DFT results

Compound & Space group & Case & Functional & Result \\
\hline
NaTa$_{3}$S$_{6}$ & R32, no. 155 & - & r2SCAN+rVV10 & photon-energy span of the optically clear window above the lowest-lying plasmon mode 1.23 eV; energy width of the hyperbolic regime 0.76 eV; chroma in the L*a*b* color space 8; L* colour parameter 55; CIELAB a* -1; b* component in CIE L*a*b* color space -8 \\
LaIrGeO & P4/nmm, no. 129 & - & DFT (r2SCAN) & net magnetic moment μ 0.0 μB per atom \\
NaZnAs & P4/nmm, no. 129 & - & hybrid DFT (HSE06) & computed energy gap 1.2 eV \\
Zr2RuPd & Fm-3m & - & DFT (PBEsol) & ρ$_{ph}$(300 K) along the most conductive axis 32.06 μΩ cm; electrical resistivity anisotropy ratio (max/min) 1.00; electron-phonon resistivity at 77 K in the Ziman approximation 6.49 μΩ cm; phonon-limited TCR at room temperature 0.35 % per K; electron mean free time in the Drude model at room temperature 4.7 fs; ħω_p (PBEsol) 5.69 eV \\
Ir$_{4}$Zn$_{3}$Ge & Im$\bar{3}$m, no. 229 & - & DFT (r2SCAN) & formation energy -0.3 eV/atom \\
NaBiS$_{2}$ (sodium bismuth sulfide) & C2/c, no. 15 & - & DFT (r2SCAN) & high-frequency dielectric constant 9.39; lowest optical phonon frequency ω$_{opt}$(Γ) 53 cm^-1; highest Γ-point phonon frequency including LO–TO splitting 288 cm^-1; mean wavenumber of the polar vibrational modes 107 cm^-1 \\
(NO2)BF4 & I-4 & - & optB86b-vdW & density 1.92 g/cm³; formation energy with respect to competing phases 41 meV/atom \\
NaNbO$_{2}$F$_{2}$ & Pc, no. 7 & - & r2SCAN+rVV10 & total (electronic + ionic) dielectric constant 22 \\
Bi$_{3}$Ir$_{2}$I$_{3}$ & R32, no. 155 & - & rev-vdW-DF2 & density 10.08 g/cm³; formation energy with respect to competing phases 264 meV/atom; total density of states (TDOS) at E$_{F}$ 0.19 per eV per atom \\
RbCaBi & Pnma & temperature: 300 & Boltzmann equation in PET-MAD (on a structure that the potential relaxed and DFT didn't) & mean lattice thermal conductivity κ$_{L}$ at room temperature (BTE, machine learning potential) 1.30 W/m-K; lattice thermal conductivity (LTC) along the highest-LTC direction, MLFF-based BTE, 300 K 1.70 W/m-K; Boltzmann-transport lattice thermal conductivity κ$_{l}$ along the poorest-conducting direction at room temperature from a machine-learned force field 1.00 W/m-K; ratio of largest to smallest principal lattice thermal conductivity at room temperature from the phonon Boltzmann equation with a machine-learnt potential 1.71; average isotopically pure lattice thermal conductivity at room temperature (BTE, machine-learning potential) 1.30 W/m-K; average phonon linewidth as a percentage of frequency at room temperature from a BTE calculation with a machine learning potential (MLP) 1.4 % \\
In2TeSe & R-3m & - & r2SCAN, for the best-conducting or the mean polarisation & lowest plasmon energy for the most conductive or the average polarisation 1.69 eV \\
BaCu2S2 & I4/mmm & - & PBE, averaged at 300 K & average hole effective mass 1.744 m0 \\
SrPd3Be2 & P6/mmm & - & DFT (r2SCAN) & density 7.51 g/cm³; formation energy with respect to competing phases -18 meV/atom; total density of states (TDOS) at E$_{F}$ 0.29 per eV per atom \\
Cs2NaSc3Hf2S10 & Cm & - & DFT (r2SCAN) & high-frequency dielectric constant 5.08 \\
CsRbF2 & Fm-3m & - & DFT (r2SCAN) & net magnetic moment μ 0.0 μB per atom \\
Co$_{2}$NiBe$_{5}$ & I4/mmm, no. 139 & - & DFT (r2SCAN) & formation energy with respect to competing phases 17 meV/atom; total density of states (TDOS) at E$_{F}$ 0.29 per eV per atom \\